Calculated properties

α-cristobalite SiO2(101) terminated by 4.9 non-geminal single silanol groups per nm², reaction O-Hf(C5H5)(NMe2)2* + H → O-Hf(C5H5)(NMe2)(NMeCH2)* + H2 (hydrogen abstraction by a radical; following O-H* + HfCp(NMe2)3 → O-Hf(C5H5)(NMe2)2* + HNMe2; the grafted Hf is bonded to one O of the surface), 1.63 nm² surface cell by rev-vdW-DF2//r²SCAN+rVV10 (remark: not checked against measurements) → surface reaction barrier from the adsorbed reactant, E_act -0.03 eV, ETS − E(separated reactants) -0.15 eV, Ea,rev (from adsorbed products) 0.70 eV, overall reaction barrier, maximum energy rise from any state to a subsequent state, including product desorption 0.05 eV